DFT results

We ran r²SCAN on W2TlKO8 [C2/c, No. 15] and found that its n(W 5d) per atom summed over filled states is 3.1, its tungsten 5d band centre (filled states only, valence band top at zero) is -3.89 eV, its n(O 2p) per atom summed over filled states is 4.9 and its oxygen 2p band centre (filled states only, valence band top at zero) is -2.22 eV. We ran r2SCAN+rVV10 on P3N3Cl3F3 [Cmc21, No. 36] and found that its n(F 2p) per atom summed over filled states is 5.5 and its fluorine 2p band centre (filled states only, valence band top at zero) is -5.40 eV. We ran r²SCAN on NiTa2Si2 [C2/m, No. 12] and found that its n(Ta 5d) per atom summed over filled states is 4.2, its occupied Ta 5d band centre relative to E_F is -3.10 eV, its n(Ni 3d) per atom summed over filled states is 8.9, its occupied Ni 3d band centre relative to E_F is -3.03 eV, its n(Si 3p) per atom summed over filled states is 3.0 and its occupied Si 3p band centre relative to E_F is -4.77 eV. When Ti6CoN3 [P21/m, No. 11] is calculated with r²SCAN, the n(Co 3d) per atom summed over filled states is 7.8, the occupied Co 3d band centre relative to E_F is -2.06 eV, the n(Ti 3d) per atom summed over filled states is 2.7, the occupied Ti 3d band centre relative to E_F is -2.25 eV, the n(N 2p) per atom summed over filled states is 4.2 and the occupied N 2p band centre relative to E_F is -5.29 eV. When SnBa6Ge2 [Immm, No. 71] is calculated with r²SCAN, the n(Ge 4s) per atom summed over filled states is 1.7, the germanium 4s band centre (filled states only, valence band top at zero) is -7.24 eV, the n(Ge 4p) per atom summed over filled states is 4.0 and the germanium 4p band centre (filled states only, valence band top at zero) is -1.08 eV. When Sn2GaMg8 [C2/m, No. 12] is calculated with r²SCAN, the n(Sn 5p) per atom summed over filled states is 4.3 and the occupied Sn 5p band centre relative to E_F is -3.04 eV. When OsPaCsO6 [Imma, No. 74] is calculated with r²SCAN, the n(Cs 5p) per atom summed over filled states is 5.9, the occupied Cs 5p band centre relative to E_F is -7.94 eV, the n(Pa 6d) per atom summed over filled states is 1.6, the occupied Pa 6d band centre relative to E_F is -4.29 eV, the n(Pa 5f) per atom summed over filled states is 1.5 and the occupied Pa 5f band centre relative to E_F is -2.91 eV. We ran r2SCAN+rVV10 on GeSeS [Pmm2] and found that its n(Ge 4s) per atom summed over filled states is 1.2, its germanium 4s band centre (filled states only, valence band top at zero) is -10.79 eV, its n(Ge 4p) per atom summed over filled states is 2.2, its n(Se 4p) per atom summed over filled states is 4.3, its selenium 4p band centre (filled states only, valence band top at zero) is -3.24 eV and its n(S 3p) per atom summed over filled states is 4.5. We ran r²SCAN on ZrSc3K3S8 [R-3m, No. 166] and found that its n(K 3p) per atom summed over filled states is 6.0, its potassium 3p band centre (filled states only, valence band top at zero) is -13.25 eV, its n(Sc 3d) per atom summed over filled states is 1.6, its n(Zr 4d) per atom summed over filled states is 2.5, its n(S 3p) per atom summed over filled states is 4.9 and its sulfur 3p band centre (filled states only, valence band top at zero) is -1.93 eV. We ran r²SCAN on Zn3Pt4La2Ge [P-4m2, No. 115] and found that its n(La 5d) per atom summed over filled states is 2.2, its occupied La 5d band centre relative to E_F is -2.89 eV, its n(La 4f) per atom summed over filled states is 0.2, its occupied La 4f band centre relative to E_F is -2.17 eV, its n(Pt 5d) per atom summed over filled states is 9.2 and its occupied Pt 5d band centre relative to E_F is -3.37 eV. When LaEr3S6 [P21/m] is calculated with r²SCAN, the n(La 5d) per atom summed over filled states is 1.7, the n(La 4f) per atom summed over filled states is 0.2, the lanthanum 4f band centre (filled states only, valence band top at zero) is -1.70 eV, the n(Er 5d) per atom summed over filled states is 1.8, the n(S 3p) per atom summed over filled states is 4.7 and the sulfur 3p band centre (filled states only, valence band top at zero) is -2.20 eV. When ordered ZnSe0.5S0.5 [P3m1, No. 156] is calculated with r²SCAN, the n(Zn 3d) per atom summed over filled states is 10, the zinc 3d band centre (filled states only, valence band top at zero) is -6.46 eV, the n(Se 4p) per atom summed over filled states is 5.2, the selenium 4p band centre (filled states only, valence band top at zero) is -2.47 eV, the n(S 3p) per atom summed over filled states is 5.2 and the sulfur 3p band centre (filled states only, valence band top at zero) is -2.98 eV. When PtRu2La6Cl3 [C2/m, No. 12] is calculated with r2SCAN+rVV10, the n(La 5d) per atom summed over filled states is 2.0, the occupied La 5d band centre relative to E_F is -2.07 eV, the n(La 4f) per atom summed over filled states is 0.2, the occupied La 4f band centre relative to E_F is -2.02 eV, the n(Ru 4d) per atom summed over filled states is 7.4 and the occupied Ru 4d band centre relative to E_F is -1.91 eV. When Cu2BiF8 [I222, No. 23] is calculated with r2SCAN+U, the n(Bi 6s) per atom summed over filled states is 1.5, the occupied Bi 6s band centre relative to E_F is -7.87 eV, the n(Bi 6p) per atom summed over filled states is 0.9, the occupied Bi 6p band centre relative to E_F is -4.85 eV, the n(Cu 3d) per atom summed over filled states is 9.1 and the occupied Cu 3d band centre relative to E_F is -3.08 eV. When Ir7Mg [Fm-3m, No. 225] is calculated with r²SCAN, the n(Ir 5d) per atom summed over filled states is 7.9 and the occupied Ir 5d band centre relative to E_F is -3.52 eV. When NaNH3I [P21/m, No. 11] is calculated with r2SCAN+rVV10, the n(N 2p) per atom summed over filled states is 4.4, the nitrogen 2p band centre (filled states only, valence band top at zero) is -4.53 eV, the n(H 1s) per atom summed over filled states is 0.5, the hydrogen 1s band centre (filled states only, valence band top at zero) is -6.23 eV, the n(I 5p) per atom summed over filled states is 5.7 and the iodine 5p band centre (filled states only, valence band top at zero) is -0.81 eV. We ran r2SCAN+U on Np3O8 [Cmmm, No. 65] and found that its n(Np 6d) per atom summed over filled states is 1.5, its neptunium 6d band centre (filled states only, valence band top at zero) is -3.75 eV, its n(Np 5f) per atom summed over filled states is 3.5, its neptunium 5f band centre (filled states only, valence band top at zero) is -1.75 eV, its n(O 2p) per atom summed over filled states is 4.5 and its oxygen 2p band centre (filled states only, valence band top at zero) is -2.75 eV. When AgPt3Ca4 [Pmm2, No. 25] is calculated with r²SCAN, the n(Pt 5d) per atom summed over filled states is 9.5, the occupied Pt 5d band centre relative to E_F is -2.62 eV, the n(Ag 4d) per atom summed over filled states is 9.9 and the occupied Ag 4d band centre relative to E_F is -5.35 eV. When Li2CoMnP2O8 [P21/m, No. 11] is calculated with r2SCAN+U, the n(Co 3d) per atom summed over filled states is 7.2, the cobalt 3d band centre (filled states only, valence band top at zero) is -2.90 eV, the n(Mn 3d) per atom summed over filled states is 5.2, the manganese 3d band centre (filled states only, valence band top at zero) is -1.99 eV, the n(P 3p) per atom summed over filled states is 1.1 and the phosphorus 3p band centre (filled states only, valence band top at zero) is -6.35 eV. When NaCN phase III is calculated with r²SCAN, the n(C 2p) per atom summed over filled states is 2.5, the carbon 2p band centre (filled states only, valence band top at zero) is -1.49 eV, the n(N 2p) per atom summed over filled states is 3.7 and the nitrogen 2p band centre (filled states only, valence band top at zero) is -2.14 eV. We ran r2SCAN+rVV10 on C4H4F3LiO6S [P21/c, No. 14] and found that its n(H 1s) per atom summed over filled states is 0.7, its hydrogen 1s band centre (filled states only, valence band top at zero) is -4.19 eV, its n(C 2p) per atom summed over filled states is 2.2, its carbon 2p band centre (filled states only, valence band top at zero) is -5.18 eV, its n(O 2p) per atom summed over filled states is 4.7 and its oxygen 2p band centre (filled states only, valence band top at zero) is -2.89 eV. We ran r²SCAN on Sn3AgCe5 [P63/mcm, No. 193] and found that its n(Sn 5s) per atom summed over filled states is 1.4, its occupied Sn 5s band centre relative to E_F is -6.92 eV, its n(Sn 5p) per atom summed over filled states is 2.9 and its occupied Sn 5p band centre relative to E_F is -1.53 eV. When Zn2Cu2La3P4 [P-3m1, No. 164] is calculated with r²SCAN, the n(La 5d) per atom summed over filled states is 2.3, the occupied La 5d band centre relative to E_F is -2.68 eV, the n(La 4f) per atom summed over filled states is 0.2, the occupied La 4f band centre relative to E_F is -2.52 eV, the n(Cu 3d) per atom summed over filled states is 9.7 and the occupied Cu 3d band centre relative to E_F is -3.72 eV. When Mn6LaGe6 [Immm, No. 71] is calculated with r²SCAN, the n(La 5d) per atom summed over filled states is 2.6, the occupied La 5d band centre relative to E_F is -3.33 eV, the n(La 4f) per atom summed over filled states is 0.2, the occupied La 4f band centre relative to E_F is -2.00 eV, the n(Mn 3d) per atom summed over filled states is 5.7 and the occupied Mn 3d band centre relative to E_F is -2.91 eV.